First-principles data

formula	space group	case	experiment	method	remark	result
InAl2PAs2	Imm2	at 4 GPa	-	GFN1-xTB (tight binding)	-	volume 21.6 Å³/atom
ScHfCo4	F-43m	-	-	r2SCAN+rVV10	-	density of states within about 0.2 eV of the Fermi level 1.044 states/eV per atom
rhombohedral aluminum carbide	-	-1% biaxial strain in the (10-10) plane	-	DD-r2SCANH	-	calculated smallest direct gap 3.090 eV
CoCuAu8	Cmmm	-	-	DFT (PBEsol)	not the ground state	spin polarisation near the Fermi level -62.48 %; shear modulus (Hill average) 32.55 GPa; Young's modulus (Hill average) 91.93 GPa; largest spin moment on one atom 1.569 μB; Poisson's ratio (Hill average) 0.412; longitudinal speed of sound in a polycrystal 3.498 km/s
PdPtNi2Ge2	P4mm	-	-	PET-OMat-S (machine-learned potential)	-	elastic constant C44 34.22 GPa; Poisson's ratio (Hill average) 0.390; longitudinal speed of sound in a polycrystal 4.481 km/s; transverse speed of sound in a polycrystal 1.903 km/s; elastic Debye temperature 266.6 K
LaGe2TaO8	I-4	-	-	r2SCAN+D3(BJ)-ATM	-	mean electron mass 1.40 m_e
CoBi2O6	P-31m	+2.4% uniaxial strain along [0001], other dimensions held	-	SevenNet-l3i5 (machine-learned potential)	without LO-TO splitting	top optical phonon 498 cm-1
CuHfAs2	R-3m	-	-	hybrid DFT (HSE06)	-	density of states within about 0.2 eV of the Fermi level 0.462 states/eV per atom; mean Fermi velocity 5.964 10⁵ m/s
Al3NPAs	Imm2	-0.5% uniaxial strain along [010]	-	DFT (PBEsol)	without LO-TO splitting	top optical phonon 510 cm-1
CdN2	P6/mmm	-	-	DFT (r2SCAN)	-	energy of formation 0.13 eV/atom
Ba2AgAuAs2	P-6m2	-	-	DFT (PBEsol)	-	elastic constant C33 71.99 GPa; elastic constant C44 29.58 GPa; Poisson's ratio (Hill average) 0.251; longitudinal speed of sound in a polycrystal 3.651 km/s; transverse speed of sound in a polycrystal 2.106 km/s; elastic Debye temperature 233.2 K
Zr2SnS5Se	P3m1	-	-	DD-r2SCANH	-	calculated band gap 1.37 eV
BeCd3S2Se2	R3m	-0.5% biaxial strain in the (10-10) plane	-	evGW0@r2SCAN	-	calculated band gap 2.02 eV
Ag2Bi2O2SSe	P4mm	-	-	rVV10	-	energy of formation -0.73 eV/atom
CoI3	R-3	at 3 GPa	-	rVV10	-	volume 28.5 Å³/atom
Be2SnSiP4	I-4	-	-	DFT (PBEsol)	-	mean electron mass 0.32 m_e
KLiTlSb	R3m	-	-	HSE12	-	calculated band gap 0.71 eV
MnAl	Pm-3m	+2% biaxial strain in the (111) plane, other dimensions held	unstrained MnAl (τ, P4/mmm): ordered moment 1.94 μB (for Mn)	hybrid DFT (HSE06)	-	density of states within about 0.2 eV of the Fermi level 0.317 states/eV per atom; spin polarisation near the Fermi level -57.86 %; largest spin moment on one atom 3.943 μB; energy relative to the unstrained cell 10.06 meV/atom; mean in-plane stress, positive in tension 5.172 GPa
CaZnSn	C2/m	-	-	DFT (r2SCAN)	-	mean distance from the Sn site to its 4 nearest neighbours 2.853 Å
CaCo2SiSb	I4mm	+1.2% biaxial strain in the (001) plane	-	DFT (r2SCAN)	-	lowest optical phonon at the zone centre (negative if imaginary) 149.4 cm⁻¹
Pt3SSe2Te3	P3m1	+3% uniaxial strain along [1-100]	-	r2SCAN+D3(BJ)	doubtful	density of states within about 0.2 eV of the Fermi level 0.294 states/eV per atom
Hf2ZrTiO8	Cmm2	-	-	hybrid DFT (HSE06)	-	volume 12.0 Å³/atom
orthorhombic zinc germanium nitride	Pna21	-2% uniaxial strain along [100]	-	DFT (r2SCAN)	-	energy relative to the unstrained cell 3.914 meV/atom; uniaxial stress, positive in tension -5.483 GPa
TiPt4Al	Cmmm	-	-	EAM (force field)	doubtful: it relaxed to a cell whose proportions differ from the given one's by over 8%; without LO-TO splitting	top optical phonon 303 cm-1